First-principles data

Calculations on the (100) surface of PdIn14Ge6S28 (P-1) with r2SCAN yield a specific surface energy of 0.3 J m⁻².
With r2SCAN, we obtain for Ge10 Rh4 Y5 (101) (P4/mbm, no. 127) a specific surface energy of 1.4 J m⁻².
Calculations on the (10-10) surface of Zr3N2 (R-3c) with r2SCAN yield a specific surface energy of 2.3 J m⁻².
With r2SCAN, we obtain for the (001) surface of Cs2La4Th2Ge5Se7 (P1) a specific surface energy of 0.2 J m⁻².
Calculations on Ag1 La3 O6 (011) (P2/m, no. 10) with r2SCAN yield a specific surface energy of 0.8 J m⁻².
With r2SCAN, we obtain for the (013) surface of Mo3Ge2Si4 (Immm) a specific surface energy of 2.1 J m⁻².
Calculations on the (120) surface of Pd3PtInAl (Pmn21) with r2SCAN+rVV10 yield a specific surface energy of 1.7 J m⁻².
Calculations on Bi8 Ge3 O18 (001) (P1, no. 1) with r2SCAN (remark: may be polar) yield a specific surface energy of 0.5 J m⁻².
With r2SCAN, we obtain for Co2 Fe1 Si1 (331) (F-43m, no. 216) a specific surface energy of 2.3 J m⁻².
With r2SCAN, we obtain for the (110) surface of Ag3TaTe4 (I-42m) a specific surface energy of 0.2 J m⁻².
With r2SCAN+U+rVV10, we obtain for tetragonal barium peroxide (001) a specific surface energy of 0.5 J m⁻².
Calculations on the (110) surface of MgSi2O5 (Pbcn) with r2SCAN yield a specific surface energy of 1.2 J m⁻².
Calculations on Cd1 Mg3 S4 (010) (Pmn2_1, no. 31) with r2SCAN+rVV10 yield a specific surface energy of 0.7 J m⁻².
With r2SCAN, we obtain for the (20-21) surface of BaAg35 (P-6m2) a specific surface energy of 0.8 J m⁻².
With r2SCAN, we obtain for the (102) surface of HgBe3Te4 (I-42m) a specific surface energy of 0.3 J m⁻².
With r2SCAN+rVV10, we obtain for Cs5 Pt1 Rb1 Te2 (031) (Amm2, no. 38) a specific surface energy of 0.3 J m⁻².
With r2SCAN+D4, we obtain for bismuth oxytelluride (001) (I4/mmm, no. 139) a specific surface energy of 0.6 J m⁻².
With r2SCAN, we obtain for Ca1 O6 Sc4 (20-5) (C2/m, no. 12) a specific surface energy of 1.3 J m⁻².
With r2SCAN, we obtain for Ca1 Ga6 La2 (30-32) (P6/mmm, no. 191) a specific surface energy of 1.1 J m⁻².
Calculations on the (110) surface of Cu2ZnGeTe2S2 (P1) with r2SCAN+rVV10 (remark: may be polar) yield a specific surface energy of 0.6 J m⁻².
Calculations on Ir7 Ta1 (10-10) (P-6m2, no. 187) with r2SCAN yield a specific surface energy of 2.8 J m⁻².
Calculations on Mg1 N2 Ta1 (100) (I4_1/amd, no. 141) with r2SCAN+rVV10 yield a specific surface energy of 1.7 J m⁻².
With r2SCAN, we obtain for C6 Hf5 O2 W2 (10-17) (R-3m, no. 166) a specific surface energy of 1.7 J m⁻².
With r2SCAN, we obtain for Al17 Pt9 Zn1 (301) (I-4m2, no. 119) a specific surface energy of 1.2 J m⁻².